Calculated properties

formula & system & theory & separation between the boron atom and each of its 3 nearest nitrogen atoms [Å] & spring constant along the B–N axis for each of the 3 nearest N atoms [eV/Å²] & B–N distance (4th nearest N atom) [Å] & spring constant along the line from boron to the 4th closest nitrogen atom [eV/Å²] \\
\hline
β-Si3N4 & boron-for-silicon substitution, neutral, 1 unpaired electron & HSE & 1.58 & 7.3 & 1.74 & -1.7 \\